HSE06 run on β-gallium oxide in C2/m, monoclinic, magnesium–hafnium complex (MgGa–HfGa), charge +1, spin 1/2, on the Ga site with 6 O at a mean 2.00 Å and the Ga site with 6 O at a mean 2.00 Å, about C1 symmetry, nucleus: Ga with 6 O at 1.93 to 2.09 Å, 2.09 Å from the atom with the most spin (remark: the isotropic part lacks core polarization) finished: ⁶⁹Ga isotropic hyperfine coupling = -41.4 MHz, dipolar hyperfine coupling T(⁶⁹Ga) (A∥ = A_iso + 2T) = -0.36 MHz